La2Pd4Sb3As (P-4m2), neutral La vacancy, 30-atom cell; HISS; DOS near E_F (about ±0.4 eV) 0.358 states/eV per atom
orthorhombic CsHg2GaTe4 (I222), (0 0 1) slab, film thickness 4.7 Å; HSEsol; VBM depth below vacuum 5.70 eV